According to r2SCAN+rVV10, Cs8AuTl6In5 [R-3c, #167] has a bulk modulus of 14 GPa.